Computed values

| Formula | Space group | Method | Volume [Å³ per atom] |
|---|---|---|---|
| Ta₂Mo₂S₇Se | Cm | rev-vdW-DF2 | 18.9 |
| Pt₄Ni₃PdGe₄ | I4̄2m | GGA-PBEsol | 13.9 |